formula  symmetry  theory  result
Ruddlesden-Popper Rb2CdCl4  -  r²SCAN  volume 32 Å³ per atom
RbCu3S3  Pm-3n  r²SCAN  D_calc 4.57 g/cm3; E_coh per atom 3.64 eV atom⁻¹; N(EF) 0.626 per eV per atom
GaIrSe  Pmn21  r²SCAN  computed minimum direct band gap 0.79 eV
KAl(CO3)2  R-3m  r2SCAN+rVV10  volume 11 Å³ per atom
CaNi2Si  R-3m  r²SCAN  D_calc 5.26 g/cm3; energy relative to the most stable decomposition products 36 meV atom⁻¹; E_coh per atom 4.52 eV atom⁻¹; N(EF) 0.30 per eV per atom
Ba3SrTa2O9  P321  r²SCAN  D_calc 7.19 g/cm3; E_coh per atom 6.57 eV atom⁻¹
MnNbSbO6  P312  r2SCAN+U  D_calc 5.53 g/cm3
Ba3Fe2O5(OH)4  P1  r2SCAN+rVV10  volume 11 Å³ per atom
TiMn3P2  Pmn21  r²SCAN  volume 13 Å³ per atom
full-Heusler Ru2ZrSn  -  HSE06  computed E_gap 0.5 eV
SnTe2S6  P-31m  PBE  volume 29 Å³ per atom
Cu2VO3(PO4)  Cm  r²SCAN  computed E_gap 1.4 eV
Na2LaBiTe4  C2  HSE06  computed minimum direct band gap 1.39 eV
Cd2Pt2O7  Fd-3m  r²SCAN  net magnetization 0.0 Bohr magnetons per atom
Ti3GaB4  P-6m2  PBE  net magnetization 0.0 Bohr magnetons per atom
K2SnAs2S6  P-3  r2SCAN+rVV10  formation energy per atom -0.7 eV atom⁻¹